Formula, Space group, Case, Theory, Remark, Result
TiMo2S2Se4, P3m1, uniaxial strain ∥ [1-100]: -1%, rev-vdW-DF2, -, D(E) averaged from about 0.2 eV below to about 0.2 eV above EF 0.274 states/eV per atom; energy relative to the unstrained structure 1.016 meV/atom; uniaxial stress (tension positive) -1.526 GPa
TaVPt2, P4/mmm, -, PET-OMat-S (machine-learned potential), -, lowest zone-center optical phonon frequency (negative if imaginary) 39.64 cm⁻¹
Si2CN4, Aea2, uniaxial strain ∥ [010]: -0.5%, r2SCAN+rVV10, doubtful, mh* (harmonic average over directions) 2.111 m₀
BaCaBiBr, R-3m, using the BaCaSbBr cell parameters, LAK, -, mh* (harmonic average over directions) 1.364 m₀
Mg4SiGeO8, F-43m, "+1.5% biaxial strain in (001), no Poisson relaxation", r²SCAN, doubtful: two programs disagree under PBEsol, energy relative to the unstrained structure 5.300 meV/atom
Zr2Ga3, Cmcm, -, PET-MAD-S 1.6 (machine-learned potential), -, Voigt–Reuss–Hill shear modulus 64.37 GPa; Hill Young's modulus EH 162.9 GPa; VRH Poisson's ratio 0.265; longitudinal sound velocity vl (polycrystalline) 5.329 km s⁻¹; transverse elastic wave velocity in the polycrystal 3.012 km s⁻¹; ΘD (elastic) 378.2 K
Li2CrBr4, C2/m, +1.6% biaxial strain in the (010) plane, MGGAC, -, maximum local spin moment 3.800 μ_B
Gd2Zn2In, P4/mbm, -, MACE-MPA-0 (machine-learned potential), -, Voigt–Reuss–Hill shear modulus 29.48 GPa; Hill Young's modulus EH 75.72 GPa; elastic stiffness coefficient c11 94.33 GPa; elastic stiffness coefficient c12 28.97 GPa; elastic stiffness coefficient c13 48.92 GPa; elastic stiffness coefficient c33 84.74 GPa
CaAg2SnSe4, I-42m, using the CaAg2SnS4 cell parameters, evGW0@r2SCAN, -, calculated lowest direct bandgap 1.866 eV
Zn3In2Se6, R3, uniaxial strain ∥ [11-20]: +2.25%, GGA-PBEsol, -, volume 25.3 Å3/atom
La4PdPt3Si4, C2, under biaxial strain of -1% in the (001) plane, r²SCAN, -, volume 22.1 Å3/atom
TiCr2AlC2, P63/mmc, -1% uniaxial strain along [0001], PBEsol+DMFT, -, maximum PM-phase persistent d-shell moment 0.569 μ_B; maximum equal-time d-shell moment 1.982 μ_B; quasiparticle mass enhancement 1/Z 1.537
NaLi2Rh3S6, R-3, "uniaxial [0001] strain of +1.6%, laterally clamped", SevenNet-l3i5 (machine-learned potential), -, energy relative to the unstrained structure 1.142 meV/atom; uniaxial stress (tension positive) 1.319 GPa
Ni7Pd2, P-62m, -, MACE-MPA-0 (machine-learned potential), -, bulk modulus K 182 GPa
NiMn2TiO6, R3, -, GGA-PBEsol, -, volume 9.8 Å3/atom
Ru3RhPt2, P3m1, -, rMS-RPBEl, doubtful: it includes the strain energy of another functional's geometry, E_f 0.00 eV atom⁻¹